First-principles data

Formula & Functional & Remark & Result \\
\hline
P4/mmm SrNb4O6(001) on P42/nmc HfO2(001) & r²SCAN+rVV10 & this method failed a lab check: work of separation & work of separation 1.05 J/m² \\
CrB(010) deposited on InN(10-10) & r²SCAN+rVV10 & this method failed a lab check: work of separation & work of separation 2.90 J/m² \\
P63mc CdS(10-10) on P43212 Y2Ge2O7(100) & r²SCAN+rVV10 & - & work of separation 0.97 J/m²; shortest distance across 2.24 Å; interface dipole -0.49 eV \\
MgPd(110) deposited on Cr$_3$C(010) & r²SCAN+rVV10 & - & work of separation 3.54 J/m²; shortest distance across 2.42 Å; contact potential -0.49 eV \\
Sn(110) deposited on CuAl$_2$(110) & r²SCAN+rVV10 & - & work of separation 1.67 J/m²; shortest distance across 2.61 Å; contact potential 0.06 eV \\
P4/mbm Hf3Si2(100) on Pm-3m Sr3SnO(100) & r²SCAN+rVV10 & - & work of separation 2.15 J/m²; shortest distance across 2.99 Å; contact potential 0.03 eV \\
Im-3m Mo(110) on F-43m ErAuSn(110) & r²SCAN+rVV10 & this method failed a lab check: work of separation & work of separation 3.18 J/m² \\
HfRu(110) deposited on KZnF$_3$(110) & r²SCAN+rVV10 & this method failed a lab check: work of separation & work of separation 1.86 J/m² \\